DFT results

Compound & System & Theory & Remark & Mixing energy relative to isostructural TiSnS2Se2 and ZrSnS2Se2 sheets [meV atom⁻¹] \\
\hline
ZrTiSn2S4Se4 & sheet & LDA & doubtful: it includes the strain energy of another functional's geometry & 1.902 \\